Computed values

mBEEF predicts that a neutral missing zinc atom (v_Zn) (site 2 of 3) in intermetallic Zn7Al (space group P-6m2) (48-atom supercell, Zn-rich conditions) (remark: doubtful: it includes the strain energy of another functional's geometry) has a formation energy of 0.24 eV. r2SCAN predicts that a neutral Pd-on-In antisite (next to 3 Au and 6 Pd) in PdNiAuIn2 (space group P3m1) (30-atom cell, from the pure elements) has a formation energy of 0.97 eV. r2SCAN predicts that a neutral phosphorus-on-gallium antisite (P_Ga) (site 2 of 5) in ordered In0.375Ga0.625P0.875As0.125 (space group Cm) (32-atom cell, chemical potentials of the pure elements) (remark: doubtful) has a formation energy of 2.54 eV. PBEsol predicts that a neutral missing arsenic atom (v_As) (site 3 of 4) in Ga2AlAs3 (gallium aluminum arsenide) (space group R3) (48-atom cell, chemical potentials of the pure elements) has a formation energy of 3.25 eV. PBEsol predicts that a neutral Pd vacancy (site 2 of 5) in HfMnPd14 (space group P4/mmm) (32-atom cell, from the pure elements) has a formation energy of 1.31 eV. r2SCAN predicts that a neutral Si-on-Ta antisite in TaSiTe (space group P4/nmm) (24-atom cell, from the pure elements) (remark: doubtful: it includes the strain energy of another functional's geometry) has a formation energy of 3.23 eV. HSE06 predicts that a neutral hydrogen interstitial (H_i) in In6GaN7 (indium gallium nitride) (space group R-3) (28-atom cell, chemical potentials of the pure elements) (remark: doubtful: it includes the strain energy of another functional's geometry) has a formation energy of 1.35 eV. HSE06 gives a neutral S vacancy (site 2 of 2) in La4GeAsS2 (space group P2/m) (32-atom cell, from the pure elements) (remark: doubtful: it includes the strain energy of another functional's geometry) a formation energy of 4.95 eV. SCAN+rVV10 predicts that a neutral Au vacancy (next to 3 In and 6 Mg) in MgAuIn (space group P-62m) (27-atom cell, from the pure elements) (remark: doubtful: it includes the strain energy of another functional's geometry) has a formation energy of 1.88 eV. HSE06 predicts that a neutral N interstitial in Mg2Ni3Si (space group R-3m) (24-atom cell, from the pure elements) (remark: doubtful: it includes the strain energy of another functional's geometry) has a formation energy of 1.43 eV. MACE-MPA-0 (machine-learned potential) gives a neutral native beryllium interstitial (Be_i) in ordered BeSe0.5Te0.5 (space group P-4m2) (32-atom cell, chemical potentials of the pure elements) a formation energy of 2.61 eV. SevenNet-0 (machine-learned potential) gives a neutral native nitrogen interstitial (N_i) in InGa6N7 (indium gallium nitride) (space group R3) (28-atom cell, chemical potentials of the pure elements) a formation energy of 2.93 eV. r2SCAN predicts that a neutral Ge vacancy (site 2 of 5) in Ge15Si (space group Fmm2) (32-atom cell, Ge-rich) (remark: doubtful) has a formation energy of 2.77 eV. SevenNet-l3i5 (machine-learned potential) predicts that a neutral missing barium atom (v_Ba) (14-fold site) in Ba5Bi2O2 (barium bismuth oxide) (space group P4/mmm) (36-atom cell, chemical potentials of the pure elements) has a formation energy of 2.61 eV. r2SCAN predicts that a neutral yttrium-on-calcium antisite (Y_Ca) in CaYPd5Ge2 (calcium yttrium palladium germanide) (space group P4/mmm) (36-atom cell, chemical potentials of the pure elements) has a formation energy of -1.18 eV. PET-OMAD-S (machine-learned potential) gives a neutral missing titanium atom (v_Ti) in TiTaGe (titanium tantalum germanide) (space group P31m) (27-atom cell, chemical potentials of the pure elements) a formation energy of 2.06 eV. LDA predicts that a neutral missing cesium atom (v_Cs) in ordered Cs0.5K0.5NaTe (space group P4mm) (24-atom cell, chemical potentials of the pure elements) (remark: doubtful: it includes the strain energy of another functional's geometry) has a formation energy of 3.13 eV. PBEsol gives a neutral missing molybdenum atom (v_Mo) in intermetallic MoNi3 (space group Pm-3n) (32-atom supercell, Ni-rich conditions) (remark: doubtful) a formation energy of 2.70 eV. r2SCAN gives a neutral chromium-on-zinc antisite (Cr_Zn) in Zn2CrAl3O8 (zinc chromium aluminum oxide) (space group R-3m) (28-atom cell, chemical potentials of the pure elements) a formation energy of 1.14 eV. PBEsol gives a neutral missing phosphorus atom (v_P) in BaGeP2 (space group I-42d) (32-atom cell, chemical potentials of the pure elements) a formation energy of 1.01 eV. SevenNet-0 (machine-learned potential) gives a neutral missing mercury atom (v_Hg) in Pd5HgSe (palladium mercury selenide) (space group P4/mmm) (28-atom cell, chemical potentials of the pure elements) a formation energy of 1.78 eV. HSE06 predicts that a neutral Mg vacancy (site 5 of 5) in Mg12InSn3 (space group P4/mmm) (32-atom cell, from the pure elements) (remark: doubtful: it includes the strain energy of another functional's geometry) has a formation energy of 0.64 eV. PET-OMat-S (machine-learned potential) predicts that a neutral missing manganese atom (v_Mn) in intermetallic MnAu2 (space group Pnma) (24-atom supercell, Au-rich conditions) has a formation energy of 0.36 eV. HSE06 gives a neutral hydrogen interstitial (H_i) in ordered Sn0.25Si0.25Ge0.5 (space group Amm2) (32-atom cell, chemical potentials of the pure elements) (remark: doubtful: it includes the strain energy of another functional's geometry) a formation energy of 1.59 eV.